DFT results

| Formula | Space group | Case | experiment | Theory | Remark | Result |
|---|---|---|---|---|---|---|
| film of tetragonal Ta3B2(100) on hexagonal WC(10-10) | - | - | - | r2SCAN+rVV10 | - | interface separation energy 5.32 J/m²; shortest distance across the interface 1.51 Å; contact potential difference Φ(Ta3B2) − Φ(WC) -0.84 eV |
| ZrNi2Si2 contact on diamond(110) | - | - | - | r2SCAN meta-GGA | - | interface energy E_int 4.18 J/m² |
| film of rhombohedral Ti5Al2C3(0001) on trigonal Mg4Nb2O9(0001) | - | - | - | r2SCAN+rVV10 | - | shortest distance across the interface 2.02 Å; interface dipole 3.26 eV |
| film of tetragonal AlInAs2(100) [zincblende (110)] on tetragonal NaMgAs(001) | - | - | - | r2SCAN+rVV10 | - | interface separation energy 0.35 J/m²; shortest distance across the interface 2.93 Å; interface dipole 1.48 eV |
| film of cubic LiZnP(110) on cubic InSb(110) | - | - | - | r2SCAN+rVV10 | - | interface separation energy 0.50 J/m²; shortest distance across the interface 2.60 Å; interface dipole -0.61 eV |
| YScO3/Sr0.5Pb0.5Zr0.25Hf0.75O3, coherently strained to (001)-oriented PrScO3 | - | - | - | a dielectric-dependent hybrid + SOC | this method failed a lab check: barrier for electrons | conduction band step from YScO3 to Sr0.5Pb0.5Zr0.25Hf0.75O3 -1.403 eV |
| Ti4P3 contact on 4H-SiC(000-1) | - | - | - | r2SCAN with HSE06 band edges | this method failed its lab check | electron injection barrier 1.19 eV; hole injection barrier 1.95 eV |
| film of cubic LaB6(111) on cubic Ir(111) | - | - | - | r2SCAN+rVV10 | - | interface separation energy 3.45 J/m²; shortest distance across the interface 2.07 Å; contact potential difference Φ(LaB6) − Φ(Ir) -1.63 eV |
| a-Al2O3 with a crystalline NbZrC2 metal gate, interfacial oxygen 2 nm⁻² | - | - | - | r2SCAN meta-GGA | a learned potential made the glass; this method failed its lab check | effective gate work function φ_m,eff 3.754 eV |
| ZnSiAs2 | I-42d | - | band gap 1.75 eV | dielectric-dependent hybrid r2SCAN | - | computed band gap E_g with spin–orbit coupling (SOC) 1.80 eV |
| Al in place of Ge at the interface of GeO2 on Ge(001) | - | 1.55×10¹⁴ per cm² | - | r2SCAN meta-GGA | a nearly equal site gives another shift; includes band bending; a lone dopant may differ; an idealized interface; this method failed its lab check | electron potential energy step due to the dopant, GeO2 side minus Ge side 1.80 eV |
| P-3m1 CaMg2N2(0001) on P-4m2 InGaSb2(112) [zincblende (110)] | - | - | - | r2SCAN+rVV10 | - | interface separation energy 0.52 J/m²; shortest distance across the interface 2.19 Å; interface dipole -0.94 eV |
| WSi2 contact on CdZnTe2(001) | - | - | - | r2SCAN meta-GGA | - | interface energy E_int 2.15 J/m² |
| CuAu(101) in contact with Bi2O3(010) | - | - | - | r2SCAN+rVV10 | - | interface distance d_int 2.08 Å |
| P63/mmc Er(0001) on P63mc AlN(0001)A | - | - | - | r2SCAN+rVV10 with HSE06 band edges | this method failed a lab check: a barrier's change between two metals on one substrate; 4f levels left out | electron injection barrier 2.88 eV; hole injection barrier 2.76 eV |
| film of orthorhombic YScO3(100) on hexagonal LiO(11-20) | - | - | - | r2SCAN+rVV10 | - | interface separation energy 1.60 J/m²; shortest distance across the interface 1.80 Å; interface dipole 0.93 eV |